Calculations on HgCd<sub>5</sub>S<sub>3</sub>Se<sub>3</sub> (space group P3m1) with HSE06 yield a minimum optical phonon frequency ω<sub>min</sub> at the Γ point (imaginary modes negative) of 21.17 1/cm.
With GAM, we obtain for potassium nitrite (space group Imm2) an E<sub>f</sub> of -0.89 eV atom⁻¹. In the lab, KNO2 (phase not stated) shows a formation enthalpy of -88.5 kcal/mol (298 K).